{"compound": "triclinic SnPbAuBr₇", "space_group": "#1", "method": "r²SCAN", "remark": "doubtful", "hole mass (harmonic mean over directions) [m_e]": 1.218}
{"compound": "tetragonal CaSiN₂", "space_group": "#122", "method": "PBEsol", "energy of formation [eV/atom]": -1.4}
{"compound": "rhombohedral V₂AuC", "space_group": "#160", "method": "PBEsol", "energy of formation [eV/atom]": -0.4}
{"compound": "cubic Y₃HfO", "space_group": "#221", "method": "LDA", "density of states within about 0.2 eV of the Fermi level [states/eV per atom]": 1.081}
{"compound": "tetragonal Al₂CS", "space_group": "#115", "method": "PBEsol", "volume [Å³/atom]": 15}
{"compound": "cubic Rb₂LiIrO₆", "space_group": "#225", "method": "vdW-DF-cx", "energy of formation [eV/atom]": -1.3}
{"compound": "monoclinic ordered RbSi₀.₅Ge₀.₅H₃", "space_group": "#6", "method": "N12", "energy of formation [eV/atom]": 0.0}
{"compound": "rhombohedral LaAlO₃", "lab value": "band gap 5.6 eV (perovskite)", "method": "HISS", "computed band gap [eV]": 6.1}
{"compound": "tetragonal LaHg₃Al", "space_group": "#107", "system": "-0.5% biaxial strain in the (001) plane", "method": "r²SCAN", "remark": "without LO-TO splitting", "top optical phonon [cm-1]": 296}
{"compound": "hexagonal HfVSe₂Te₂", "space_group": "#187", "method": "HSE06", "net moment [μB/atom]": 0.2}
{"compound": "LiTeF6", "space_group": "Fm-3m", "method": "optB88-vdW", "computed band gap [eV]": 0.0}
{"compound": "orthorhombic ordered Cd₀.₇₅Hg₀.₂₅S₀.₂₅Se₀.₇₅", "space_group": "#38", "method": "PBEsol", "remark": "doubtful: the gap is so narrow that the bands may be crossed or inverted", "computed band gap [eV]": 0.1}
{"compound": "Mo2TiSi3", "space_group": "Amm2", "system": "-0.75% uniaxial strain along [010]", "method": "HSE06", "volume [Å³/atom]": 14}
{"compound": "body-centered cubic Nb", "lab value": "electron–phonon coupling constant 0.97 (empirical, from tunnelling or Tc measurements)", "method": "PBEsol", "electron-phonon coupling constant λ": 1.411, "electrons' mean free path at 300 K [nm]": 2.696}
{"compound": "tetragonal HfAu₅Al", "space_group": "#123", "method": "r²SCAN", "density of states within about 0.2 eV of the Fermi level [states/eV per atom]": 0.458}
{"compound": "GeC", "space_group": "P42/mnm", "system": "on the lattice of SiC", "method": "SCAN", "computed band gap [eV]": 2.4}